Simulation summary

At the GGA-PBEsol level, O_C in 3C-SiC (charge state +1, 1 unpaired electron) shows an onsite force constant Φii of the oxygen atom along any direction of 6.6 eV/Å².